Computed values

CaMg5Sn2 (space group Immm)
functional: r2SCAN
interband contribution to ε2 at 0.5 eV: 21
interband contribution to ε2 at 0.75 eV: 25
interband contribution to ε2 at 1 eV: 22
interband contribution to ε2 at 1.25 eV: 18
interband contribution to ε2 at 1.5 eV: 24
interband contribution to ε2 at 2 eV: 30

LuCu6O8Br (space group Fm-3m)
functional: r2SCAN
interband contribution to ε2 at 3 eV: 4.4
interband contribution to ε2 at 5 eV: 2.0

SrCaZn4 (space group Imm2)
functional: r2SCAN
interband contribution to ε2 at 0.5 eV: 75
interband contribution to ε2 at 0.75 eV: 57
interband contribution to ε2 at 1 eV: 31
interband contribution to ε2 at 1.25 eV: 25
interband contribution to ε2 at 1.5 eV: 18
interband contribution to ε2 at 2 eV: 21

YGe2 (space group Cmmm)
functional: r2SCAN
interband contribution to ε2 at 0.5 eV: 66
interband contribution to ε2 at 0.75 eV: 54
interband contribution to ε2 at 1 eV: 43
interband contribution to ε2 at 1.25 eV: 36
interband contribution to ε2 at 1.5 eV: 33
interband contribution to ε2 at 2 eV: 21

Pd6Bi2P (space group Fm-3m)
functional: r2SCAN
interband contribution to ε2 at 3 eV: 11
interband contribution to ε2 at 5 eV: 8.5

MgPtZn (space group Imma)
functional: r2SCAN
interband contribution to ε2 at 3 eV: 7.1
interband contribution to ε2 at 5 eV: 6.9

Pd7Bi2 (space group P42/mnm)
functional: r2SCAN
interband contribution to ε2 at 0.5 eV: 107
interband contribution to ε2 at 0.75 eV: 68
interband contribution to ε2 at 1 eV: 42
interband contribution to ε2 at 1.25 eV: 33
interband contribution to ε2 at 1.5 eV: 28
interband contribution to ε2 at 2 eV: 20

Sr2Pd3In2 (space group C2/m)
functional: r2SCAN
interband contribution to ε2 at 3 eV: 7.7
interband contribution to ε2 at 5 eV: 3.6